Simulation summary

α-cristobalite SiO2(101) with 4.9 single silanols per nm², band of the O-H stretch of weakly hydrogen-bonded OH bonded to Ru and Si (one mode per cell) at the reacting site after the step O-Ru(EtCp)* + N2H4 → O-Ru(NHNH2)* + EtCpH (earlier: Ru(EtCp)(dmpd) binds at O-H and loses dmpd as Hdmpd; dmpd = 2,4-dimethylpentadienyl), 1.6 nm² cell
functional: r2SCAN+rVV10
remark: the product may have lower forms
mean bond length ⟨r⟩ of the stretching bonds: 0.974 Å
bond-parallel Cartesian force constant k∥ between the two bonded atoms: 44.6 eV/Å²
length of the H···O hydrogen bond: 2.21 Å